Calculated properties

Compound	Case	Method	Remark	Solute segregation energy from its most stable site in bulk Cu to the most favourable segregation site (negative for exothermic segregation) [eV]
Ru at the Σ5 (001) twist grain boundary in fcc Cu	1.56 solute atoms per nm²	RPBE	the same calculation in r2SCAN missed its lab check	0.03